1. VCrIrSi (vanadium chromium iridium silicide) in F-43m: SOGGA formation enthalpy -0.54 eV atom⁻¹
2. Nb5Ir4Pd intermetallic in P4/mmm: r2SCAN formation enthalpy -0.54 eV atom⁻¹
3. MgScNi intermetallic in Cmcm: PBEsol formation enthalpy -0.33 eV atom⁻¹
4. MgCo2O3 in Immm: PBEsol (remark: not the ground state) formation enthalpy -1.27 eV atom⁻¹